DFT results

- Pb6TeSe2S3 in No. 12: GGA-PBEsol Te–neighbour distance averaged over the 6 closest atoms 3.154 Å, Se–neighbour distance averaged over the 6 closest atoms 3.063 Å
- ordered Sn0.75Ge0.25Te0.5Se0.5 in No. 8: GGA-PBEsol Te–neighbour distance averaged over the 6 closest atoms 3.045 Å, Se–neighbour distance averaged over the 6 closest atoms 3.037 Å